Computed values

compound	case	method	remark	result
OH on F-precovered Ir(211) (12.8 F/nm²)	1.09 nm² cell	optB88-vdW//rev-vdW-DF2	the same calculation in rev-vdW-DF2 missed its lab check on clean surfaces; the layer rearranges into a higher form than its reference, and a lower one may exist	energy of formation from H2O(g) and H2(g) -0.02 eV; adsorption energy penalty vs. the clean surface (positive = weaker binding) 0.69 eV
CH3CHCH2NCH3 adsorbed on Al/Cu-terminated θ-CuAl2(101)	-	r2SCAN+rVV10//rev-vdW-DF2	the same calculation in rev-vdW-DF2 missed its lab check; the surface itself rearranges	E_f [CH4(g)/NH3(g)/H2(g) reference] 3.00 eV
CH2CH2OH adsorbed on a (0001) ruthenium surface already carrying 2.5 acetylacetonate groups per square nanometer	1.59 nm² cell, acac: acetylacetonate	rev-vdW-DF2	this method missed its lab check on clean surfaces	E_f [CH4(g)/H2O(g)/H2(g) reference] 1.68 eV
Al(N(CH3)3) adsorbed on Al/Cu-terminated η2-CuAl(001) (axes b < c < a)	-	RPBE//rev-vdW-DF2	the same calculation in rev-vdW-DF2 missed its lab check	formation energy referenced to solid Al and gas-phase CH4, NH3 and H2 2.88 eV
CCH2CHCHCCH2CHCH ring adsorbed on Rh(100)	-	rev-vdW-DF2	this method missed its lab check	energy of formation from CH4(g) and H2(g) 6.53 eV
Al(CH3CH(CH2)CH3)F(ads) on RuAl(110) (Al/Ru-terminated)	-	rev-vdW-DF2	this method missed its lab check	formation energy referenced to solid Al and gas-phase CH4, HF and H2 -0.60 eV
N on O's site near the interface of Al2O3 on Al0.25Ga0.75N(0001)	2.9 Å into the amorphous Al2O3 from interface 2, the N face, (000-1), of Al0.25Ga0.75N against Al2O3, at a site bonded to 3 Al, Fermi level at the VBM of Al0.25Ga0.75N, against N2 molecules and O2 molecules	HSE	one site in one model; not checked against measurements	formation energy of the 0 charge state 5.66 eV; formation energy of the -1 charge state 7.56 eV
CH3N(CH2)CH2 adsorbed on Al-terminated NiAl(100)	-	RPBE//rev-vdW-DF2	the same calculation in rev-vdW-DF2 missed its lab check	E_f [CH4(g)/NH3(g)/H2(g) reference] 2.59 eV
adsorbed CCHC(O)O on Pt(111)	-	r2SCAN+rVV10//rev-vdW-DF2	the same calculation in rev-vdW-DF2 missed its lab check	E_f [CH4(g)/H2O(g)/H2(g) reference] 4.80 eV
Si vacancy near the interface of SiO2 on the (1-100) face of 4H-SiC	3.8 Å into the 4H-SiC from interface 2, at a site bonded to 4 C, Fermi level at the VBM of 4H-SiC, against Si	HSE	one site in one model; the defect moves or rebonds away from this site; not checked against measurements	formation energy of the +2 charge state 4.01 eV; formation energy of the +1 charge state 5.22 eV; formation energy of the 0 charge state 7.11 eV
atomic H adsorbed on Si-terminated MnP-type RhSi(011) (axes b < a < c) precovered with 12.6 Si per nm²	1.58 nm² cell	optB88-vdW//rev-vdW-DF2	the same calculation in rev-vdW-DF2 missed its lab check on clean surfaces; the search may have missed a lower arrangement of the layer	formation energy referenced to gas-phase H2 -0.35 eV; adsorption energy penalty vs. the clean surface (positive = weaker binding) -0.04 eV
atomic H adsorbed on Si-terminated IrSi(011) (axes b < a < c) precovered with 8.3 I per nm²	1.57 nm² cell	optB88-vdW//rev-vdW-DF2	the same calculation in rev-vdW-DF2 missed its lab check on clean surfaces	formation energy referenced to gas-phase H2 -0.43 eV; adsorption energy penalty vs. the clean surface (positive = weaker binding) -0.14 eV
adsorbed HfHNF on Hf/N-terminated HfN(100)	-	optB88-vdW//rev-vdW-DF2	the same calculation in rev-vdW-DF2 missed its lab check	formation energy referenced to solid Hf and gas-phase HF, NH3 and H2 -3.78 eV
H interstitial close to the Si(001)/Si4O5N2 interface	1.3 Å into the Si from interface 1, bonded to 1 N at charge +1, bonded to 1 Si at charge -1, Fermi level at the VBM of Si, against H2 molecules	HSE	one site in one model; its depth differs with its charge; not checked against measurements	formation energy of the +1 charge state -0.25 eV
As vacancy close to the interface between Al2O3 and the As-terminated GaAs(001) surface	6.5 Å into the GaAs from interface 1, the upper As-terminated (001) face of GaAs against Al2O3, at a site bonded to 4 Ga, Fermi level at the VBM of GaAs, against grey As	HSE	one site in one model; not converged with the cell's size; not checked against measurements	formation energy of the -1 charge state 4.28 eV
adsorbed SiI2OC(CH3)(CHC(CH3)(O)) on CoSi2(110) with Co/Si termination	-	rev-vdW-DF2	this method missed its lab check	formation energy referenced to gas-phase CH4, H2O, SiH4, HI and H2 0.76 eV